formula; symmetry; case; functional; remark; result; experimental value
stannite-type SnHgCu2S4; -; -; GGA-PBEsol; -; V/N 20.9 Å^3/atom; -
Al7Ti2Pt5; Cmmm; -; BEEF-vdW; -; near-Fermi-level density of states (DOS, window half-width ≈ 0.4 eV) 0.470 states/eV per atom; -
SbPS; P4/nmm; -; rVV10; without LO-TO splitting; top zone-centre optical mode 204 cm⁻¹; -
Al5InAs4P2; P3m1; -; GGA-PBEsol; -; me* 0.39 m_e; -
Rb2GeClBr5; I4mm; +1.6% biaxial strain parallel to (001); HSE; -; me* 0.46 m_e; -
In8W; I4/mmm; -; SG4; -; V/N 22.7 Å^3/atom; -
Ti2FeCo2; Immm; +1% uniaxial strain along [001]; GGA-PBEsol; -; "longest Fe–neighbour distance in the first coordination sphere 2.287 Å; mean lateral strain ε_lat -0.286 %"; -
C4H7I2NTe2; Cc; -; r²SCAN; -; V/N 17.7 Å^3/atom; -
Rh2YB2C; I4/mmm; at 20 gigapascals; GGA-PBEsol; -; V/N 11.1 Å^3/atom; -
Ti3Sn; Pm-3m; -; DFT-LDA; doubtful; average Fermi velocity 2.004 10⁵ m/s; -
SiBr3; R-3; -; HSE06+D3; -; "D_calc 3.030 g/cm³; mean nearest-neighbor separation 2.198 Å; mean first-shell distance ⟨R⟩ for the Br site 2.198 Å"; -
Pd5P; Cmme; -; MACE-MPA-0 (machine-learned potential); without LO-TO splitting; top zone-centre optical mode 245 cm⁻¹; -
ScVSb; I4/mmm; -; r²SCAN; -; "D_calc 6.190 g/cm³; mean nearest-neighbor separation 2.806 Å; lattice parameter along the a axis 3.973 Å; unit-cell parameter c 14.79 Å; Sc-site bond length averaged over the 9 nearest neighbours 3.018 Å"; -
SnW3; Pm-3n; -; r²SCAN; -; "D_calc 16.61 g/cm³; mean nearest-neighbor separation 2.634 Å; lattice parameter along the a axis 5.117 Å; W-site bond length averaged over the 14 nearest neighbours 2.974 Å"; -
ordered Sn0.5Si3.5C; Cm; -0.8% biaxial strain parallel to (001); MACE-MPA-0 (machine-learned potential); -; V/N 17.1 Å^3/atom; -
orthorhombic perovskite RuSrO3; -; under +2.25% shear between [100] and [010]; PET-OMat-S (machine-learned potential); -; "E_strain 1.302 meV atom⁻¹; shear stress τ 1.524 GPa"; -
GeS2; P41212; -; HSE; -; "D_calc 3.117 g/cm³; mean nearest-neighbor separation 2.201 Å; lattice parameter along the a axis 5.933 Å; unit-cell parameter c 8.277 Å; S-site bond length averaged over the 2 nearest neighbours 2.225 Å"; GeS2 (phase not stated): density 2.942 g/cm³
Zr3YN4; P6_3/mmc; -; PET-OMAD-S (machine-learned potential); without LO-TO splitting; top zone-centre optical mode 534 cm⁻¹; -
AgAuTi2; I4/mmm; -; EAM (force field); -; "isotropic shear modulus μ (Hill approximation) 27.69 GPa; polycrystalline Young's modulus (Hill) 77.11 GPa; Poisson's ratio from the Hill-averaged bulk and shear moduli 0.392; vL (polycrystal) 4.085 km/s; S-wave velocity of the polycrystalline material 1.719 km/s; Debye temperature from elastic constants 221.9 K"; -
SnNiAu; P-62m; -; DFT-LDA; -; calculated energy band gap 0.00 eV; -
BiAlS; Cmc2_1; -; vdW-DF; -; V/N 29.7 Å^3/atom; -
Ba3Al2In4; C2/m; at 6 GPa; r²SCAN; -; calculated energy band gap 0.00 eV; -
AgLa2LiO2Te2; P-4m2; -; GGA-PBEsol; -; me* 0.84 m_e; -
GdBaS2; R-3m; -; r²SCAN; -; "near-Fermi-level density of states (DOS, window half-width ≈ 0.2 eV) 0.391 states/eV per atom; average Fermi velocity 5.858 10⁵ m/s; near-EF spin polarization -8.98 %; largest local magnetic moment (spin contribution) 6.802 Bohr magnetons"; -
SrAs2Se3S; P1; P1 order with 59% unlike pairs; r²SCAN; -; "lattice parameter along the a axis 5.904 Å; b-axis lattice constant 6.083 Å; unit-cell parameter c 6.181 Å; D_calc 4.117 g/cm³; mean nearest-neighbor separation 2.437 Å"; -
Al2Zn2FeMn3; Fmmm; -; MACE-MPA-0 (machine-learned potential); -; V/N 13.2 Å^3/atom; -
In3CuLa4; P4/mmm; -; r²SCAN; -; formation energy per atom -0.51 eV per atom; -
IrSbTe; P2_13; -1% biaxial strain parallel to (111); MACE-MPA-0+D3(BJ) (machine-learned potential); -; V/N 21.7 Å^3/atom; -
SnInCuSe4; Imma; -; PET-OMat-S (machine-learned potential); -; V/N 25.0 Å^3/atom; -
Al6Se5S; P3m1; -; DD-PBE0; -; calculated minimum direct energy gap 3.213 eV; -
Cu3RuNb2; P6_3/mmc; -; PET-OMat-S (machine-learned potential); -; bulk modulus B0 183 GPa; -
Al6Si5; R-3c; at 5 gigapascals; PBEsol+D3; -; calculated minimum direct energy gap 0.992 eV; -